Computed values

When orthorhombic germanium monoselenide (calculated at 300 K) is calculated with r²SCAN+rVV10, the cubic anharmonic force as a percentage of the harmonic force at classical thermal displacements is 18, the % of heat-carrying phonon scattering from 4ph processes is 12 and the percentage of κ_lat carried by phonon coherences is 3. When Ba2Ca2As2O [I4/mmm] is calculated with r²SCAN+rVV10 and r²SCAN, the wavenumber of the most intense infrared band is 335 1/cm, the integrated intensity of the strongest infrared absorption band is 1361 km/mol, the infrared intensity sum is 3675 km/mol and the highest polar longitudinal optical phonon frequency is 375 1/cm.